* CuAu-ordered InGaP2 in P-4m2, no. 115: GFN1-xTB (tight binding) E_mix (ref. InP and GaP, both F-43m) -126.9 meV/atom
* Ga1 In3 P4 in P-43m, no. 215: LDA E_mix (ref. InP and GaP, both F-43m) 12.86 meV/atom